## (100)-oriented ZnVO3 surface (space group Pnma), film thickness 5.1 Å
DFT-PBEsol results
γ_surf: 1.02 J m⁻²

## Nb8V2Mo (space group C2/m), (001) surface, 10.6 Å film
r2SCAN+D3(BJ) results
electronic DOS in a window of about ±0.2 eV centered on the Fermi energy: 1.261 states/eV per atom

## CuFeI4 (space group C2), neutral Cu vacancy defect, 36 atoms per supercell
HISS results
calculated maximum bandgap in the neighbourhood of the Fermi energy: 1.938 eV
cell spin magnetic moment: 1 μ_B
maximum spin magnetic moment on a single atom: 3.933 μ_B

## (10-10)-oriented YScN2 surface (space group R-3m), film thickness 6.7 Å
r2SCAN+SOC results
remark: doubtful
work function Φ: 3.24 eV

## NbPtS2Se2 (space group Pm), isolated sheet, 2-layer
optB88-vdW results
electronic DOS in a window of about ±0.2 eV centered on the Fermi energy: 0.548 states/eV per atom

## ordered Ta0.25Nb0.75N (space group Amm2), neutral N vacancy defect (next to 4 Nb and 2 Ta), 24 atoms per supercell
DFT-r2SCAN results
calculated HOMO-LUMO gap: 0.000 eV

## Zr3TaC2N2 (space group R-3m)
PET-OMAD-S (machine-learned potential) results
elastic stiffness constant C44: 181.8 GPa
isotropic Poisson ratio (VRH): 0.254
speed of sound (longitudinal, polycrystalline): 7.013 km s⁻¹
transverse acoustic velocity v_T in polycrystalline form: 4.025 km s⁻¹
Debye temperature (elastic): 585.0 K

## MnFeCo2Ni4 (space group P4/mmm)
DFT (LDA) results
electronic DOS in a window of about ±0.4 eV centered on the Fermi energy: 1.198 states/eV per atom
near-E_F spin polarization: -15.51 %
maximum spin magnetic moment on a single atom: 2.949 μ_B

## (100)-oriented Cd3Hg2S4Se surface (space group I-4m2), film thickness 4.2 Å
DFT-PBEsol results
conduction band minimum below the vacuum level: 4.06 eV

## In4NAs3 (space group Amm2), neutral In on the As site (site 1 of 2), 32 atoms per supercell
SOGGA results
electronic DOS in a window of about ±0.4 eV centered on the Fermi energy: 0.201 states/eV per atom

## TaWMo3 (space group Cm)
EAM (force field) results
average volume per atom: 16.1 Å^3/atom

## (11-20)-oriented Cd3HgS2Se2 surface (space group R3m), film thickness 6.3 Å
DFT-PBEsol results
conduction band minimum below the vacuum level: 4.31 eV